DFT results

| Crystal | Space group | Functional | Remark | Result |
|---|---|---|---|---|
| Sc2HfZn3 | P4/mmm | r2SCAN | - | μ_0M 0.052 T; degree of spin polarisation at the Fermi energy 13 % |
| FrTlCl₂ | R3̄m, no. 166 | r2SCAN+rVV10 | - | Cl quadrupolar coupling magnitude 0.465 MHz; maximum chlorine nuclear quadrupole resonance (NQR) frequency 0.233 MHz |
| YScCu3 | Cmcm | r2SCAN | metallic, and in good metals electrons carry most of the heat | B/G 4.12; longitudinal speed of sound 4.41 km s⁻¹; v_t 1.89 km s⁻¹; average speed of sound 2.13 km s⁻¹; T_D 243 K; κ_L,min 0.66 W/m-K |
| K₂InVF₆ | P1̄, no. 2 | r2SCAN+U | - | hole effective mass along a direction 3° from [111̄] 5.7 m_e; hole effective mass along a direction 2° from [11̄1] 12 m_e |